{"compound": "BaSn", "space_group": "Cmcm", "system": "(001) surface, 9.5 Å film", "method": "GGA-PBEsol", "calculated band gap E_g [eV]": 0.00}